Computed values

Calculations on a Si dangling bond (backed by two Si and one O) (charge +1; 1.0 Å into the Si from the interface; nearest its centre are Si at 0.0 Å, O at 1.6 Å and Si at 2.3 Å) in a stack of SiO2 on (001)-oriented Si with 1.5% compressive biaxial strain applied with PBEsol on HSE06 geometries (remark: atoms' shifts narrowly missed their lab check; one small model of the interface) yield a change in initial-state Si 2p binding energy caused by the defect at one atom 0.0 Å from its centre of 1.74 eV, a change in initial-state O 1s binding energy caused by the defect at one atom 1.6 Å from its centre of 1.19 eV, a defect-induced chemical shift of the silicon 2p binding energy (initial state, one atom, lower-valued of 2 environments at 2.3 Å from the defect centre) of 0.60 eV, a defect-induced initial-state Si 2p binding-energy shift for one atom 2.3 Å from the defect center (higher-valued of 2 site types at that distance) of 0.77 eV, a change in initial-state O 1s binding energy caused by the defect at one atom 3.1 Å from its centre of 0.59 eV and a change in initial-state Si 2p binding energy caused by the defect at one atom 3.2 Å from its centre of 0.61 eV. With PBEsol on HSE06 geometries, we obtain for interstitial C (charge 0; 0.8 Å into the amorphous SiO2 from the interface; nearest its centre are C at 0.0 Å, O at 1.2 Å and C at 1.5 Å) in a stack of heterostructure of SiO2 on 4H-SiC with (11-20) substrate orientation (remark: atoms' shifts narrowly missed their lab check; one small model of the interface; atoms move off their sites) a defect-induced initial-state Si 2p binding-energy shift for one atom 3.6 Å from the defect center (higher-valued of 2 site types at that distance) of 0.03 eV, a change in initial-state O 1s binding energy caused by the defect at one atom 3.7 Å from its centre of -0.05 eV and a change in initial-state C 1s binding energy caused by the defect at one atom 3.7 Å from its centre of 0.02 eV.